DFT results

When rhombohedral HgSbAs (#160) is calculated with HSE06 hybrid DFT, the theoretical Eg is 0.0 eV.
We ran r2SCAN meta-GGA on trigonal NaCuMnTe2 (#156) and found that its theoretical Eg is 0.8 eV.